First-principles data

formula & symmetry & method & result \\
\hline
W₄V₂Nb₃ & P3̄m1, #164 & DFT (r2SCAN) & NN V–W separation 2.70 Å; NN Nb–W separation 2.72 Å \\
Cr₂Ca₂O₇ & C2/m, #12 & r2SCAN+U & NN Cr–O separation 1.68 Å; NN Ca–O separation 2.33 Å \\